First-principles data

Crystal	Symmetry	System	lab value	Functional	Result
BaTaO3	Pm-3m	species: O2	-	DFT (r2SCAN)	energy liberated on incorporation of O2 9.13 eV per molecule; O2 mass uptake (step 1) 2.0 %
cubic CsSnBr3	Pm-3m	-	-	evGW0	calculated E_gap 1.00 eV
SbAsP2	Cm	-	-	r2SCAN+rVV10 with independent particles and HSE06's gap, at long wavelengths	independent-particle birefringence Δn in the long-wavelength limit 0.312; n(0) (IPA) 4.12
cubic FeS2	-	-	refractive index = 2.6 (at 550 nm)	r2SCAN, of the electrons alone	refractive index 3.889; birefringence magnitude 0.000
Cs2PtP2	Cmcm	-	-	DFT (r2SCAN)	net magnetization 0.00 μB/atom
Cs2S2	Immm	-	-	r2SCAN+rVV10	pressure coefficient of the mean refractive index 43.68 10⁻³ per GPa; highest AO figure of merit for longitudinal acoustic waves 88.7 10⁻¹⁵ s³/kg; highest value of the Brillouin figure n⁷p²/(ρv) 753.5 10⁻⁹ m² s/kg
CsCrF7	R3	-	-	the Bethe-Salpeter equation (on r2SCAN's bands)	Eb^BSE (lowest singlet exciton) 3.153 eV; energy of the first bright exciton relative to the lowest singlet exciton 2030 meV; total oscillator strength of the first bright excitonic transition 0.16 per nm³; oscillator strength of the first bright exciton along its strongest polarization direction 0.5 per nm³; exciton singlet–triplet splitting 171.9 meV
Ti2CH2	P-3m1	-	-	r2SCAN+rVV10	density 4.41 g cm⁻³; ΔE vs. competing phases -103 meV/atom; atomization energy per atom 5.31 eV atom⁻¹; DOS at the Fermi level 0.16 per eV per atom